Computed values

HSE06-D3(BJ) on r2SCAN+rVV10 geometries gives one O2 molecule on free-standing graphene with a six-atom hole (one ring) whose 6 rim atoms each carry one H (at the transition state for passing through) a total spin magnetic moment of 1.99 Bohr magnetons. HSE06 predicts that oxygen at an interstitial site near the junction of monoclinic-phase HfO₂(001) and amorphous SiO₂ (5.1 Å into the monoclinic HfO2 from interface 2, bonded to 3 Hf + 1 O at charge +2, bonded to 3 Hf at charge -2) (remark: one site in one model) has a total spin moment in charge state +1 of 1 Bohr magnetons, a nearest-neighbour distance of the O atom (O–O), q = +1 of 1.343 angstrom, a partial charge of the oxygen atom from intrinsic atomic orbitals, charge state +1 of -0.12 e and a largest Hirshfeld atomic magnetic moment, on O, in charge state +1 of 0.53 Bohr magnetons. HSE06 gives near-interface O vacancy in SiO₂/GaN(11̄00) (1.5 Å from interface 1 in a-SiO₂, coordinated by 2 Si) (remark: one site in one model; the defect moves or rebonds away from this site) a total spin moment in charge state +2 of 0.00 Bohr magnetons and a minimum silicon–silicon separation across the vacancy in the +2 charge state of 2.97 angstrom. HSE06 gives the arsenic vacancy with added hydrogen near the interface of pseudomorphic In₀.₅Ga₀.₅As on InP(001) (0.8 Å from interface 1 on the In₀.₅Ga₀.₅As side) (remark: one site in one model) a total spin moment in charge state +1 of 1 Bohr magnetons, a d(H–Ga), shortest bond of the H atom, q = +1 of 1.601 angstrom, a partial charge of the hydrogen atom from intrinsic atomic orbitals, charge state +1 of -0.13 e and a largest Hirshfeld atomic magnetic moment, on In, in charge state +1 of 0.23 Bohr magnetons. HSE06 gives a Si vacancy near the interface of nitrided SiO2 on the polar faces of 4H-SiC (3.2 Å into the 4H-SiC from interface 1, the Si face, (0001), of 4H-SiC against nitrided SiO2, at a site bonded to 4 C) (remark: one site in one model; the defect moves or rebonds away from this site; a broken-symmetry spin state) a total spin moment in charge state 0 of 0.00 Bohr magnetons, a minimum carbon–carbon separation across the vacancy in the 0 charge state of 1.56 angstrom and a largest Hirshfeld atomic magnetic moment, on C, in charge state 0 of 0.48 Bohr magnetons. HSE06 gives N on O's site near the interface of amorphous Al2O3 on amorphous InGaZn4O7 (0.0 Å into the amorphous Al2O3 from interface 1, at a site bonded to 2 Al + 2 Zn) (remark: one site in one model) a total spin moment in charge state 0 of 1 Bohr magnetons, a d(N–Al), shortest bond of the N atom, q = 0 of 1.920 angstrom, a partial charge of the nitrogen atom from intrinsic atomic orbitals, charge state 0 of -1.06 e and a largest Hirshfeld atomic magnetic moment, on N, in charge state 0 of 0.69 Bohr magnetons. HSE06 gives defect complex of an indium vacancy and an added hydrogen atom near the a-HfO₂/a-In₂O₃ heterointerface (0.8 Å into the a-In₂O₃ from interface 1) (remark: one site in one model) a total spin moment in charge state -1 of 1 Bohr magnetons, a d(H–O), shortest bond of the H atom, q = -1 of 0.969 angstrom, a partial charge of the hydrogen atom from intrinsic atomic orbitals, charge state -1 of 0.40 e and a largest Hirshfeld atomic magnetic moment, on O, in charge state -1 of 0.72 Bohr magnetons. HSE06 gives Ga_As near the interface of Al₂O₃-capped, cation-terminated In₀.₅Ga₀.₅As(001) (cation-terminated In₀.₅Ga₀.₅As(001)/Al₂O₃, lower face, interface 2, 7.9 Å inside the In₀.₅Ga₀.₅As, 2 Ga + 2 In site coordination) (remark: one site in one model) a total spin moment in charge state -2 of 0.00 Bohr magnetons, a nearest-neighbour distance of the Ga atom (Ga–Ga), q = -2 of 2.388 angstrom and a partial charge of the gallium atom from intrinsic atomic orbitals, charge state -2 of -0.46 e. HSE06 predicts that a Si dangling bond (backed by two Si and one Ge, a centre of the Pb family) with added Br near the interface of SiO₂ on Si₀.₇₅Ge₀.₂₅(001) strained to the silicon lattice (0.9 Å from interface 1 on the Si₀.₇₅Ge₀.₂₅ side) (remark: one site in one model) has a total spin moment in charge state 0 of 0.00 Bohr magnetons, a d(Br–Si), shortest bond of the Br atom, q = 0 of 2.232 angstrom and a partial charge of the bromine atom from intrinsic atomic orbitals, charge state 0 of -0.19 e. HSE06 predicts that C on N's site with added H near the interface of pseudomorphic Al0.25Ga0.75N on GaN(0001) (depth 4.2 Å in the GaN, Ga-polar (0001) face against Al₀.₂₅Ga₀.₇₅N, interface 1) (remark: one site in one model) has a total spin moment in charge state 0 of 0.00 Bohr magnetons. HSE06 predicts that interstitial O near the orthorhombic Hf₀.₅Zr₀.₅O₂(100)/amorphous SiO₂ interface (0.8 Å into amorphous SiO₂ from interface 2, bonded to 1 O + 1 Si at charge +2 and to 1 Hf + 2 Si at charge -2) (remark: one site in one model) has a total spin moment in charge state 0 of 0.00 Bohr magnetons, a nearest-neighbour distance of the O atom (O–O), q = 0 of 1.429 angstrom and a partial charge of the oxygen atom from intrinsic atomic orbitals, charge state 0 of -0.43 e. HSE06 gives an O vacancy with added 2 H near the interface of orthorhombic Hf0.5Zr0.5O2(100) on amorphous Al2O3 (0.0 Å into the amorphous Al2O3 from interface 1) (remark: one site in one model) a total spin moment in charge state -2 of 0.00 Bohr magnetons. HSE06 gives interstitial O near the interface of amorphous Al2O3 on amorphous SiO2 (5.5 Å into the amorphous Al2O3 from interface 2, bonded to 1 O at charge +2, bonded to 2 Al at charge -2) (remark: one site in one model; the defect moves or rebonds away from this site; its depth differs with its charge) a total spin moment in charge state -1 of 1 Bohr magnetons, a d(O–Al), shortest bond of the O atom, q = -1 of 1.769 angstrom, a partial charge of the oxygen atom from intrinsic atomic orbitals, charge state -1 of -0.47 e and a largest Hirshfeld atomic magnetic moment, on O, in charge state -1 of 0.77 Bohr magnetons. HSE06 gives missing O atom near the interface of amorphous La₂O₃ with amorphous SiO₂ (3.1 Å from interface 1 in a-La₂O₃, coordinated by 4 La) (remark: one site in one model) a total spin moment in charge state 0 of 0.00 Bohr magnetons, a minimum lanthanum–lanthanum separation across the vacancy in the 0 charge state of 3.88 angstrom and a largest Hirshfeld atomic magnetic moment, on La, in charge state 0 of -0.20 Bohr magnetons. HSE06 predicts that Ge on Ga's site with added H near the interface of Si3N4 on the polar faces of GaN (3.2 Å into the GaN from interface 1, the Ga face, (0001), of GaN against Si3N4) (remark: one site in one model; the passivant doesn't stay bonded at the defect) has a total spin moment in charge state +2 of 0.00 Bohr magnetons. HSE06 predicts that near-interface N_O plus H in an a-HfO₂/a-In₃GaZn₂O₈ stack (0.5 Å into the a-In₃GaZn₂O₈ from interface 1) (remark: one site in one model) has a total spin moment in charge state 0 of 0.00 Bohr magnetons. HSE06 gives an N vacancy near the interface of amorphous Al2O3 on amorphous Si3N4 (5.2 Å into the amorphous Si3N4 from interface 2, at a site bonded to 3 Si) (remark: one site in one model) a total spin moment in charge state 0 of 1 Bohr magnetons, a minimum silicon–silicon separation across the vacancy in the 0 charge state of 2.63 angstrom and a largest Hirshfeld atomic magnetic moment, on Si, in charge state 0 of 0.32 Bohr magnetons. HSE06 gives an As vacancy near the interface of pseudomorphic In0.5Al0.5As on In0.5Ga0.5As(001) (3.7 Å into the In0.5Ga0.5As from interface 1, at a site bonded to 2 Ga + 2 In) (remark: one site in one model) a total spin moment in charge state -1 of 0.00 Bohr magnetons and a shortest Ga-In distance across the vacancy in charge state -1 of 2.83 angstrom. HSE06 predicts that interstitial O near the SiO₂/Si₀.₅Ge₀.₅(001) interface, with the Si₀.₅Ge₀.₅ strained to Si (1.9 Å into the amorphous SiO2 from interface 1, bonded to 2 Si at charge 0) (remark: one site in one model) has a total spin moment in charge state 0 of 0.00 Bohr magnetons, a d(O–Si), shortest bond of the O atom, q = 0 of 1.614 angstrom and a partial charge of the oxygen atom from intrinsic atomic orbitals, charge state 0 of -0.93 e. r2SCAN predicts that an extra Ni atom in amorphous SiOₓ with x = 1.75 (charge 0, mean over cells) (remark: the glass is a bond-switching model) has a total magnetization at the starting point of the migration path of 0.0 Bohr magnetons, a Ni nearest-neighbor distance before migration of 1.98 angstrom and a distortion energy of the amorphous matrix in the initial state of migration of 2.52 eV. r2SCAN+rVV10 predicts that one Br atom on free-standing graphene with a divacancy whose 4 rim atoms are replaced by N and O in turn (TS geometry for crossing the membrane) (remark: bonds of the sheet break open) has a total spin magnetic moment of 1 Bohr magnetons. HSE06 predicts that an As vacancy near the interface of HfO2 on GaAs(110) (3.1 Å into the GaAs from interface 1, the upper (110) face of GaAs against HfO2, at a site bonded to 4 Ga) (remark: one site in one model; the defect moves or rebonds away from this site) has a total spin moment in charge state -3 of 0.00 Bohr magnetons and a minimum gallium–gallium separation across the vacancy in the -3 charge state of 2.37 angstrom. RPBE-D3(0) on r2SCAN+rVV10 geometries gives one Cl atom on free-standing monolayer h-BN with a four-atom hole (one B and its three neighbours) (where it lands) (remark: bonds of the sheet break open) a total spin magnetic moment of 1 Bohr magnetons. HSE06 gives Cr on W's site in free-standing monolayer WSSe (Janus 2H) (remark: may be a broken-symmetry spin state; such sites, shapes and spins missed their lab check) a total spin magnetization for charge state +1 of 1 Bohr magnetons, a total spin magnetization for charge state 0 of 0.0 Bohr magnetons and a total spin magnetization for charge state -1 of 1 Bohr magnetons. HSE06 gives a Si dangling bond (backed by three N) with P in place of the Si near the interface of Si3N4 on the polar faces of Al0.25Ga0.75N (1.0 Å into the amorphous Si3N4 from interface 2, the N face, (000-1), of Al0.25Ga0.75N against Si3N4) (remark: one site in one model) a total spin moment in charge state 0 of 0.00 Bohr magnetons, a d(P–N), shortest bond of the P atom, q = 0 of 1.748 angstrom and a partial charge of the phosphorus atom from intrinsic atomic orbitals, charge state 0 of 0.99 e. HSE06 predicts that Zr substituting for Al near the a-ZrO₂/a-Al₂O₃ interface (0.8 Å from interface 1 in a-Al₂O₃, coordinated by 5 O) (remark: one site in one model) has a total spin moment in charge state +1 of 0.00 Bohr magnetons, a d(Zr–O), shortest bond of the Zr atom, q = +1 of 1.966 angstrom and a partial charge of the zirconium atom from intrinsic atomic orbitals, charge state +1 of 1.64 e. HSE06 gives Ga_i near the a-Al₂O₃/a-InGa₃Zn₂O₈ interface (2.3 Å into the amorphous InGa3Zn2O8 from interface 1, bonded to 4 O at charge +3) (remark: one site in one model) a total spin moment in charge state +3 of 0.00 Bohr magnetons, a d(Ga–O), shortest bond of the Ga atom, q = +3 of 1.830 angstrom and a partial charge of the gallium atom from intrinsic atomic orbitals, charge state +3 of 1.05 e. HSE06+D3(BJ) gives an O dangling bond (backed by one Si) with added H near the interface of amorphous SiO2 on monolayer MoS2 (0.8 Å into the a-SiO₂ from interface 2) (remark: one site in one model) a total spin moment in charge state 0 of 0.00 Bohr magnetons. HSE06 predicts that substrate-free 1L-BiOCl with one adsorbed Au atom (remark: the same atoms are lower as another defect; a carrier spreads over the cell; such sites, shapes and spins missed their lab check) has a total spin magnetization for charge state 0 of 1 Bohr magnetons, a distance from Au to the nearest Cl atom, charge state q = 0 of 2.29 angstrom, a height of the Au atom above the outermost atomic plane (q = 0) of 0.87 angstrom and a Bader net charge on gold in charge state 0 of 0.27 e. HSE06 gives H_i near the a-La₂O₃/a-HfO₂ interface (distance to interface 1 = 1.2 Å, in a-La₂O₃, CN(O) = 1 at q = +1, CN(La) = 3 at q = -1) (remark: one site in one model; the H stays a proton, with its electrons on the stack's own atoms) a total spin moment in charge state 0 of 1 Bohr magnetons, a d(H–O), shortest bond of the H atom, q = 0 of 0.984 angstrom, a partial charge of the hydrogen atom from intrinsic atomic orbitals, charge state 0 of 0.30 e and a largest Hirshfeld atomic magnetic moment, on La, in charge state 0 of 0.19 Bohr magnetons. HSE06 gives an O vacancy with added H and OH near the interface of GeO2 on Ge(001) (0.4 Å into the a-GeO₂ from interface 1) (remark: one site in one model) a total spin moment in charge state 0 of 0.00 Bohr magnetons. HSE06 gives titanium on the silicon site near the Si₄O₅N₂/silicon(001) interface (site in the amorphous Si₄O₅N₂ film, 1.5 Å off interface 2, bonds to 1 nitrogen and 3 oxygen) (remark: one site in one model) a total spin moment in charge state -1 of 1 Bohr magnetons, a d(Ti–O), shortest bond of the Ti atom, q = -1 of 1.859 angstrom, a partial charge of the titanium atom from intrinsic atomic orbitals, charge state -1 of 1.33 e and a largest Hirshfeld atomic magnetic moment, on Ti, in charge state -1 of 0.85 Bohr magnetons.